DFT results

Task: estimate the DFT (r2SCAN) result for SrCd₂O₃ (space group C2/m).
Answer: theoretical density 7.00 g/cm³, signed distance to the hull of all other phases (positive above) 10 meV atom⁻¹ and cohesive energy E_c 3.90 eV/atom